First-principles data

Within vdW-DF-C09, Sn4Pd in No. 68 (+3% uniaxial strain along [100], other dimensions held) is found to have an energy relative to the unstrained cell of 7.727 meV/atom and a uniaxial stress, positive in tension of 3.109 GPa.
Within DFT (PBEsol), PbMoF6 in R-3m is found to have a formation energy of -2.4 eV/atom.